DFT results

According to DFT-HSE06, a barium-for-lanthanum substitution (next to 2 Ge and 1 In) in lanthanum indium germanide La4InGe (space group #11) (1/16 substitution) has an average DOS within approximately ±0.4 eV of the Fermi level of 0.815 states/eV per atom.
According to DFT-PBEsol, Pb2Sn2S3Te (space group P-1) (remark: doubtful: it relaxed to a cell whose proportions differ from the given one's by over 8%; without LO-TO splitting) has a highest-frequency Γ mode without LO–TO splitting of 195 cm^-1.
According to TASK, a neutral S-on-Pd antisite in VPdS2 (space group P-6m2) (36-atom cell) has an average DOS within approximately ±0.4 eV of the Fermi level of 0.551 states/eV per atom.
According to DFT-PBEsol, La2RhAs2 (space group P63/mmc) has a lowest optical phonon frequency at Γ (imaginary shown as negative) of 40.54 cm^-1.
At the PBEsol+D3 level, the (11-20) surface of CdAlAsSe (space group R3m) (8.2 Å film) (remark: doubtful: it includes the strain energy of another functional's geometry) shows a surface formation energy of 0.74 J m-2.
At the vdW-DF-cx level, the (11-20) face of lutetium bismuth oxide LuBiO2 (space group #166) (5.1 Å thick) shows a surface formation energy of 1.23 J m-2.
According to EAM (force field), the (11-20) face of Ta-W-Mo compound Ta3W3Mo (space group #160) (11.3 Å thick) has a surface formation energy of 2.29 J m-2.
At the DFT (LDA) level, a neutral vacancy on the magnesium sublattice in magnesium cadmium zinc selenide MgCd2ZnSe4 (space group #111) (simulation box of 32 atoms) (remark: doubtful) shows a total magnetization of the cell of 0.001 μB.
At the DFT-r2SCAN level, an iron-for-silicon substitution in SiO2 (space group #122) (25% Fe doping) shows a total magnetization of the cell of 4 μB.
At the DFT-PBEsol level, the (11-20) face of Fe-Ni compound Fe3Ni5 (space group #160) (4.9 Å thick) shows a vacuum work function of 4.44 eV.
According to HSE12, Re substituting for Ti in Ti3Se4 (space group P63/m) (1 in 12) has an average DOS within approximately ±0.4 eV of the Fermi level of 0.337 states/eV per atom.
At the DFT (LDA) level, the (101) face of titanium tungsten silicide Ti2WSi2 (space group #127) (10.6 Å thick) shows a computed E_gap of 0.00 eV.
At the DFT-PBEsol level, Nb3Pd (space group Pm-3n) shows an average DOS within approximately ±0.4 eV of the Fermi level of 1.112 states/eV per atom.
At the DFT-PBEsol level, a silicon-for-copper substitution in bismuth copper oxide Bi2CuO4 (space group #130) (1/4 substitution) (remark: not the ground state) shows an average DOS within approximately ±0.4 eV of the Fermi level of 0.193 states/eV per atom, a spin polarisation near the Fermi level of -36.35 %, a total magnetization of the cell of 0.999 μB and a largest local magnetic moment (spin contribution) of 0.387 μB.
At the DFT-r2SCAN level, a neutral vacancy on the cobalt sublattice in Co-Cu-Al compound CoCuAl3 (space group #160) (simulation box of 35 atoms) shows an average DOS within approximately ±0.4 eV of the Fermi level of 0.444 states/eV per atom, a spin polarisation near the Fermi level of -24.09 %, a total magnetization of the cell of 10.28 μB and a largest local magnetic moment (spin contribution) of 1.711 μB.
At the DFT-PBEsol level, Ge substituting for Al in Nb4AlC2 (space group Cmcm) (1 in 4) (remark: doubtful: it relaxed to a cell whose proportions differ from the given one's by over 8%) shows an average DOS within approximately ±0.4 eV of the Fermi level of 0.423 states/eV per atom.
At the DFT-HSE06 level, a neutral selenium-on-lead antisite (site 5 of 7) in SnPb7Se3Te5 (space group #1) (simulation box of 32 atoms) shows a computed largest E_g near the Fermi energy of 0.432 eV and a computed energy gap between occupied and unoccupied states of 0.432 eV.
At the DFT-r2SCAN level, the Sc-Fe-Rh compound Sc4FeRh3 (space group #139) shows a lowest optical phonon frequency at Γ (imaginary shown as negative) of 144.5 cm^-1.
At the DFT-PBEsol level, the Ag-Cu compound Ag2Cu5 (space group #139) shows an average DOS within approximately ±0.2 eV of the Fermi level of 0.296 states/eV per atom.
At the DFT-HSE06 level, a bismuth-for-copper substitution in Pt-Cu compound PtCu3 (space group #221) (1/24 substitution) shows a substitutional energy of 0.17 eV.
According to DFT-HSE06, the (100) face of In-Ga-Sn compound In3Ga2Sn2 (space group #12) (15.3 Å thick) (remark: doubtful) has a vacuum work function of 3.97 eV.
At the DFT (LDA) level, a neutral vacancy on the lead sublattice in PbK2SeTe (space group #11) (simulation box of 40 atoms) shows a largest local magnetic moment (spin contribution) of 0.000 μB.
At the SevenNet-0 (machine-learned potential) level, Nb3Mo3Pt2 (space group R32) shows an arithmetic mean of the Voigt and Reuss shear moduli of 41.66 GPa, an E_VRH of 117.9 GPa, a highest Γ-point phonon frequency of the simulation cell of 226.2 cm^-1, an alloy formation enthalpy from the Pm-3n parent compounds Mo3Pt and Nb3Pt of -71.65 meV per atom, a ν_VRH of 0.415 and a longitudinal wave velocity of the polycrystalline aggregate of 4.906 km s⁻¹.
At the DFT-PBEsol level, a manganese-for-copper substitution in L12 CuAu3 (12.5% Mn doping) shows an average DOS within approximately ±0.4 eV of the Fermi level of 0.332 states/eV per atom, a spin polarisation near the Fermi level of -8.33 %, a total magnetization of the cell of 4.69 μB and a largest local magnetic moment (spin contribution) of 4.173 μB.
At the DFT-r2SCAN level, AgSeF5 (space group #9) shows a mean clamped-ion dielectric constant of 2.639 and a polarization-averaged long-wavelength refractive index of 1.625.
According to DFT-HSE06, a magnesium-for-titanium substitution (10-fold site) in Ti-Cu compound Ti3Cu4 (space group #139) (1/15 substitution) has an average DOS within approximately ±0.4 eV of the Fermi level of 0.336 states/eV per atom, a spin polarisation near the Fermi level of -2.52 %, a total magnetization of the cell of 1.106 μB and a largest local magnetic moment (spin contribution) of 0.333 μB.
At the HISS level, a neutral Cl vacancy in Cs2NaYCl6 (space group Fm-3m) (30-atom cell) shows a computed largest E_g near the Fermi energy of 5.082 eV, a computed energy gap between occupied and unoccupied states of 1.143 eV, a total magnetization of the cell of 1 μB and a largest local magnetic moment (spin contribution) of 0.122 μB.
According to DFT-PBEsol, the (010) face of Ba-Ag-Zn compound BaAg5Zn2 (space group #71) (7.6 Å thick) has a surface formation energy of 0.87 J m-2.
At the optPBE-vdW level, a film, in (100) orientation, of NiSr2O3Cl (around 8 Å in thickness) shows a net magnetization of 0.14 μ_B/atom.
According to PET-MAD-S 1.6 (machine-learned potential), the potassium lead bromide KPbBr3 (space group #63) has a K_0 of 20 GPa.
According to PET-MAD-S 1.6 (machine-learned potential), Pb7S6Te (space group R-3m) has a formation energy per atom of -0.67 eV/atom.
According to DFT-PBEsol, a lead-for-germanium substitution (4-fold site) in yttrium platinum germanide YPt2Ge2 (space group #67) (1/12 substitution) has an average DOS within approximately ±0.4 eV of the Fermi level of 0.501 states/eV per atom.